According to RPBE//rev-vdW-DF2, the CH3CCC(CH3)O adsorbate on the Al/Rh-terminated RhAl(110) facet (remark: the same calculation in rev-vdW-DF2 missed its lab check on binding energies) has a harmonic free energy of adsorption at 10 Pa and 200 °C of 0.08 eV, a harmonic free energy of adsorption at 10 Pa and 300 °C of 0.39 eV and a harmonic free energy of adsorption at 10 Pa and 400 °C of 0.70 eV.